- Y2IrGe2 (C2/m): r²SCAN reaction energy for release of solid Y 1.59 eV per Y atom